According to the study of adsorption in HSE06 (starting from r²SCAN+rVV10's structures), MgIn2Te4 (110) [I-4] has a CO adsorption energy (HSE06) of -0.38 eV. At the the study of adsorption in HSE06 (starting from r²SCAN+rVV10's structures) level, wurtzite CdTe (11-20) [P63mc] shows a CO adsorption energy (HSE06) of -0.10 eV. According to the study of adsorption in HSE06 (starting from r²SCAN+rVV10's structures), the (10-1) surface of Nb2Se9 [P-1] has a CO adsorption energy (HSE06) of -0.09 eV. At the the study of adsorption in HSE06 (starting from r²SCAN+rVV10's structures) level, Al2GeTe (110) [I-42d] shows a CO adsorption energy (HSE06) of -0.46 eV. At the the study of adsorption in HSE06 (starting from r²SCAN+rVV10's structures) level, AgAsSe3F6 (010) [C2/m] shows a CO adsorption energy (HSE06) of 0.00 eV. According to the study of adsorption in HSE06 (starting from r²SCAN+rVV10's structures), the (110) surface of Al2Te2Se [Imm2] has a CO adsorption energy (HSE06) of -0.53 eV.